Q: What does binary-encounter-Bethe (BEB) theory on Hartree-Fock orbitals with an ωB97M-V threshold give for gaseous FeH2(CO)4 (name: tetracarbonyldihydridoiron) (remark: not checked against measurements; Hartree-Fock's electronic state may differ from DFT's)?
A: The total electron impact ionisation cross-section at 10 eV is 0.106 Å², the total electron impact ionisation cross-section at 12 eV is 0.433 Å², the total electron impact ionisation cross-section at 15 eV is 1.16 Å², the total electron impact ionisation cross-section at 20 eV is 2.83 Å², the total electron impact ionisation cross-section at 30 eV is 7.09 Å² and the total electron impact ionisation cross-section at 50 eV is 11.5 Å².